Relaxed structures from a DFT study of GaMe3 adsorbed on Si(111), with one OH on each top Si atom

They can include metastable forms and reference structures, such as a clean host or a free molecule. Learned potentials proposed many of the starting structures, and made any amorphous part.

A slab (C3GaH27O9Si54), relaxed in r2SCAN+rVV10 with the first 27 atoms held:
94
Lattice="11.531 0 0 -5.7655 9.9862 0 0 0 32" pbc="T T F"
H 1.922 1.11 5
H 5.765 1.11 5
H 9.609 1.11 5
H 0 4.439 5
H 3.844 4.439 5
H 7.687 4.439 5
H -1.922 7.768 5
H 1.922 7.768 5
H 5.765 7.768 5
Si 1.922 1.11 6.495
Si 5.766 1.11 6.495
Si 9.609 1.11 6.495
Si 0 4.438 6.495
Si 3.844 4.438 6.495
Si 7.687 4.438 6.495
Si -1.922 7.767 6.495
Si 1.922 7.767 6.495
Si 5.766 7.767 6.495
Si 0 0 7.28
Si 3.844 0 7.28
Si 7.687 0 7.28
Si -1.922 3.329 7.28
Si 1.922 3.329 7.28
Si 5.766 3.329 7.28
Si -3.844 6.657 7.28
Si 0 6.657 7.28
Si 3.844 6.657 7.28
Si 7.678 0 9.645
Si 1.916 3.337 9.612
Si 5.775 3.334 9.625
Si 9.603 3.323 9.619
Si -3.843 6.662 9.627
Si 0.013 6.674 9.64
Si 3.845 6.66 9.632
Si -1.917 9.968 9.63
Si 5.764 9.977 9.63
Si 3.84 2.214 10.342
Si 0.001 2.218 10.378
Si 7.687 2.22 10.437
Si -1.912 5.545 10.372
Si 1.93 5.545 10.424
Si 5.768 5.552 10.416
Si -3.843 8.876 10.432
Si 3.837 8.877 10.428
Si -0.001 8.885 10.49
Si 0.003 2.2 12.715
Si 3.82 2.19 12.663
Si -1.902 5.514 12.703
Si 7.691 2.208 12.803
Si 1.939 5.515 12.783
Si 5.783 5.533 12.77
Si -3.845 8.851 12.796
Si 3.833 8.857 12.788
Si -0.009 8.862 12.89
Si 1.917 1.099 13.513
Si 5.722 1.146 13.544
Si 9.636 1.094 13.536
Si 0.003 4.399 13.518
Si 3.878 4.37 13.505
Si 7.721 4.437 13.546
Si -1.945 7.685 13.568
Si 1.933 7.714 13.596
Si 5.754 7.743 13.563
O 9.745 1.012 15.196
O 1.922 1.074 15.178
O 5.533 1.398 15.218
O 3.972 4.052 15.154
O -0.032 4.248 15.181
O 7.784 4.422 15.209
O -2.019 7.346 15.199
O 1.962 7.475 15.239
O 5.74 7.621 15.224
H 5.146 2.276 15.391
H 1.896 1.933 15.614
H 8.038 5.264 15.606
H 9.819 1.855 15.658
H 4.163 4.798 15.734
H -0.048 5.079 15.671
H 5.66 8.452 15.707
H -2.075 8.08 15.828
H 2.035 8.241 15.824
H 8.002 0.037 16.465
H -2.361 9.768 16.66
Ga 5.685 0.762 17.35
H 6.228 3.284 17.417
C 1.69 9.875 17.401
H -1.391 8.522 17.535
C -1.671 9.578 17.489
H 1.599 8.809 17.629
H 4.507 3.027 17.771
C 5.515 2.638 17.935
H 8.086 0.329 18.179
H -2.232 9.798 18.402
H 5.721 2.715 19.006

A slab (C3GaH27O9Si54), relaxed in r2SCAN+rVV10 with the first 27 atoms held:
94
Lattice="11.531 0 0 -5.7655 9.9862 0 0 0 32" pbc="T T F"
H 1.922 1.11 5
H 5.765 1.11 5
H 9.609 1.11 5
H 0 4.439 5
H 3.844 4.439 5
H 7.687 4.439 5
H -1.922 7.768 5
H 1.922 7.768 5
H 5.765 7.768 5
Si 1.922 1.11 6.495
Si 5.766 1.11 6.495
Si 9.609 1.11 6.495
Si 0 4.438 6.495
Si 3.844 4.438 6.495
Si 7.687 4.438 6.495
Si -1.922 7.767 6.495
Si 1.922 7.767 6.495
Si 5.766 7.767 6.495
Si 0 0 7.28
Si 3.844 0 7.28
Si 7.687 0 7.28
Si -1.922 3.329 7.28
Si 1.922 3.329 7.28
Si 5.766 3.329 7.28
Si -3.844 6.657 7.28
Si 0 6.657 7.28
Si 3.844 6.657 7.28
Si 7.684 0.006 9.631
Si 11.526 0.005 9.626
Si 1.906 3.337 9.642
Si 5.774 3.326 9.628
Si 9.613 3.319 9.628
Si 3.829 6.633 9.645
Si 0.037 6.666 9.636
Si 7.677 6.668 9.605
Si -1.916 9.98 9.618
Si -1.914 5.565 10.312
Si 3.837 2.217 10.367
Si 7.694 2.221 10.437
Si 5.776 5.546 10.41
Si -3.845 8.882 10.387
Si 0.004 8.885 10.436
Si 3.84 8.863 10.383
Si -0.004 2.214 10.455
Si 1.92 5.53 10.531
Si -1.928 5.603 12.62
Si 3.824 2.207 12.694
Si 3.839 8.838 12.719
Si -3.862 8.88 12.728
Si -0.022 2.204 12.835
Si 7.69 2.214 12.804
Si 5.782 5.545 12.762
Si 0.007 8.889 12.8
Si 1.927 5.517 12.961
Si 1.929 1.097 13.539
Si 5.727 1.136 13.547
Si -0.116 4.452 13.542
Si 7.747 4.465 13.484
Si -1.944 7.788 13.513
Si 5.765 7.759 13.533
Si 9.59 1.032 13.563
Si 3.928 4.371 13.582
Si 1.93 7.785 13.602
O 9.554 0.718 15.203
O 1.929 1.071 15.207
O 5.602 1.156 15.208
O 4.316 4.18 15.187
O -0.596 4.528 15.185
O 8.016 4.494 15.154
O 5.773 7.675 15.193
O -2.124 7.798 15.166
H -1.575 4.556 15.253
O 1.963 7.847 15.264
H 2.637 0.551 15.606
H 5.394 2.032 15.563
H 7.598 5.223 15.629
H 2.289 8.675 15.638
H -1.392 7.504 15.72
H 5.674 8.512 15.658
H 9.643 1.446 15.833
H 3.602 4.234 15.844
H 2.051 3.425 16.394
H 2.2 5.233 16.483
C 1.88 4.321 16.999
H -0.576 1.96 17.241
H 9.426 2.905 17.242
Ga -0.062 4.469 17.284
H -0.193 7.03 17.301
H -1.836 6.356 17.518
C -1.095 2.827 17.661
C -0.781 6.238 17.778
H 2.445 4.231 17.929
H -1.216 2.643 18.731
H -0.704 6.401 18.856

A slab (C3GaH27O9Si54), relaxed in r2SCAN+rVV10 with the first 27 atoms held:
94
Lattice="11.531 0 0 -5.7655 9.9862 0 0 0 32" pbc="T T F"
H 1.922 1.11 5
H 5.765 1.11 5
H 9.609 1.11 5
H 0 4.439 5
H 3.844 4.439 5
H 7.687 4.439 5
H -1.922 7.768 5
H 1.922 7.768 5
H 5.765 7.768 5
Si 1.922 1.11 6.495
Si 5.766 1.11 6.495
Si 9.609 1.11 6.495
Si 0 4.438 6.495
Si 3.844 4.438 6.495
Si 7.687 4.438 6.495
Si -1.922 7.767 6.495
Si 1.922 7.767 6.495
Si 5.766 7.767 6.495
Si 0 0 7.28
Si 3.844 0 7.28
Si 7.687 0 7.28
Si -1.922 3.329 7.28
Si 1.922 3.329 7.28
Si 5.766 3.329 7.28
Si -3.844 6.657 7.28
Si 0 6.657 7.28
Si 3.844 6.657 7.28
Si 3.836 0.006 9.625
Si 7.68 0.026 9.642
Si 1.937 3.329 9.632
Si 5.774 3.328 9.644
Si 9.596 3.308 9.628
Si 0.021 6.646 9.609
Si 3.841 6.662 9.633
Si 7.683 6.662 9.623
Si 5.76 9.978 9.621
Si -1.91 5.54 10.339
Si 0.008 2.214 10.377
Si 3.856 2.217 10.44
Si 1.931 5.543 10.438
Si 5.765 5.551 10.418
Si -3.847 8.879 10.415
Si -0.008 8.864 10.365
Si 3.83 8.886 10.413
Si 7.68 2.236 10.514
Si 0.022 2.185 12.712
Si -1.883 5.511 12.66
Si -0.016 8.828 12.694
Si 3.869 2.192 12.806
Si 1.934 5.528 12.805
Si 5.763 5.551 12.773
Si -3.859 8.858 12.77
Si 3.81 8.879 12.763
Si 7.686 2.231 12.931
Si 1.931 1.087 13.546
Si 0.003 4.378 13.512
Si -1.935 7.703 13.472
Si 1.889 7.757 13.544
Si 5.727 7.769 13.54
Si 5.761 0.999 13.578
Si 9.656 1.098 13.573
Si 3.866 4.412 13.571
Si 7.729 4.526 13.562
O -1.997 7.416 15.133
O 5.706 0.562 15.184
O 1.891 0.993 15.209
O 9.8 0.983 15.232
O -0.082 4.132 15.158
O 3.889 4.308 15.235
O 7.935 4.921 15.212
O 1.805 7.745 15.205
O 5.683 7.665 15.199
H -3.148 5.787 15.293
H 1.45 8.555 15.593
H 1.976 1.83 15.678
H 10.159 1.767 15.664
H -0.232 4.888 15.736
H 4.021 5.135 15.712
H -2.074 8.193 15.699
H 5.479 8.479 15.673
H 5.888 1.25 15.847
H 7.463 2.097 16.448
H 5.872 2.959 16.441
C 6.779 2.736 17.013
Ga 7.663 4.467 17.348
H -1.382 3.686 17.433
H 5.577 6.006 17.448
H -1.499 5.458 17.507
H 7.05 6.954 17.635
C -1.956 4.52 17.84
H 6.496 2.218 17.932
C 6.571 6.009 17.898
H -1.85 4.494 18.928
H 6.448 5.996 18.985

The free adsorbate (C3GaH9), relaxed in r2SCAN+rVV10:
13
C3GaH9
Ga 0.003 0.005 -0.008
C 0.751 -1.75 -0.459
H 0.562 -2.446 0.362
H 1.826 -1.722 -0.636
H 0.26 -2.167 -1.341
C -1.941 0.252 0.027
H -2.489 -0.69 0.04
H -2.248 0.803 -0.868
H -2.25 0.853 0.885
C 1.192 1.501 0.424
H 1.64 1.334 1.408
H 2.019 1.567 -0.287
H 0.675 2.46 0.452
